monoclinic fergusonite LuNbO₄ was studied in r²SCAN, where its crystallographic density Dx equals 7.71 g/cm3 and its energy relative to the most stable decomposition products equals -106 meV/atom.